Calculations on MgFe2PdO6 (space group R3) with r2SCAN+U yield a largest atomic moment of 3.92 μB, a magnetisation of 0.00 T and a lead of parallel spins over the best other order of -19 meV per magnetic atom.
With r2SCAN meta-GGA, we obtain for PtPb2 (space group I4/mcm) an energy of formation of -0.17 eV/atom.
Calculations on Rb2PbO3 (space group Cmc21) (start: r²SCAN) with GW (G0W0 from r2SCAN) yield a theoretical band gap of 3.33 eV.
With HSE06 with spin-orbit coupling, we obtain for PtS2Cl6 (space group P-1) a theoretical band gap of 2.92 eV.